Simulation summary

r2SCAN+rVV10 run on hydroxylated (001) face of anatase-phase TiO2 bearing 4.7 terminal OH groups per square nanometer, Si atom (in ClH2Si; bonded to 2 H and Cl, and to O of the surface) of the adsorbed product of the step O-H* + SiH2Cl2 → O-SiH2Cl* + HCl, coverage 0.78 per nm² (remark: the real surface's full reconstruction is left out; the product may have lower forms) finished: minimum Si–H bond length = 1.47 angstrom, length of the longest silicon–hydrogen bond = 1.48 angstrom, bond distance R(Si–Cl) = 2.05 angstrom, r(Si_ads–O_surf) = 1.64 angstrom, height h above the top non-H atom of the adsorbate-free slab = 1.6 angstrom